Simulation summary

With r2SCAN+D4, for the best-conducting or the mean polarisation, we obtain for Zr2Se (space group P63/mmc) an energy of the first plasmon for the polarisation of highest conductivity or averaged over polarisations of 9.22 eV.
With r2SCAN meta-GGA, we obtain for isokite (CaMg(PO4)F) an E_f of -3.2 eV atom⁻¹.
Calculations on trigonal SrMg2Cl6 (space group P-31m) with r2SCAN meta-GGA yield an electronic contribution to the dielectric constant of 2.73.
Calculations on tetragonal BaPd2Al2 (space group I4/mmm) with r2SCAN meta-GGA yield a ρ_calc of 6.11 g/cm³, an energy relative to the most stable decomposition products of 65 meV/atom, a cohesive energy Ec of 4.18 eV atom⁻¹ and a DOS at the Fermi level of 0.46 per eV per atom.
With r2SCAN meta-GGA, we obtain for hexagonal Sc2Ru12P7 (space group P-6) a solar absorption efficiency of a flat surface of 45 %, a −ε1/ε2 at 633 nm of 0.00, a reflectance at 633 nm of 54 %, a T_vis (daylight, 10 nm thick film) of 18 %, an absolute reflectance anisotropy between polarizations at 633 nm of 1 points and a middle principal plasma frequency normalised by the highest of 0.46.
Calculations on Mo2Al3B10 (space group P6/mmm) with linear response in r2SCAN yield an electron-phonon mass enhancement parameter λ at the r2SCAN level of 0.77.
Calculations on triclinic GaSn2Br5 (space group P-1) (gap: HSE06, wavelength: 589, thickness: 500) with an independent-particle absorption spectrum (r2SCAN, shifted to HSE06's gap) yield a computed blueshift of the optical absorption onset from the electronic band gap of 0.11 eV, a refractive index n (λ = 589 nm) of 2.45 and a birefringence (λ = 589 nm) of 0.090.
Calculations on MgRhH (space group P4/mmm) with DFT (PBEsol) yield a room-temperature resistivity of 5 μΩ·cm.
Calculations on InBO3 (space group R32) with r2SCAN meta-GGA yield an electronic contribution to the dielectric constant of 3.44, a min. optical phonon freq. of 177 cm-1, a highest zone-centre vibrational frequency including the LO shift of 1379 cm-1 and a combined spectral width of the hyperbolic regions of 353 cm-1.
With r2SCAN meta-GGA, we obtain for NbNiB2 (space group Pnma) a ρ_calc of 7.52 g/cm³, an energy relative to the most stable decomposition products of -45 meV/atom, a cohesive energy Ec of 6.54 eV atom⁻¹ and a DOS at the Fermi level of 0.23 per eV per atom.
With r2SCAN meta-GGA, we obtain for tetragonal SrHg2IF (space group P4/nmm) an optical transmission window width above the lowest-energy plasmon of 1.35 eV, a width of the spectral range with hyperbolic behavior of 0.43 eV, a CIE 1976 a,b chroma of 12, a CIELAB L* of 62, a colour coordinate a* of -4 and a color coordinate b* of -11.
Calculations on tetragonal gallium arsenate (space group I-4) with DD-RSH-CAM with spin-orbit coupling yield a computed DD-RSH-CAM direct–fundamental gap difference Eg,dir − Eg of 0.29 eV.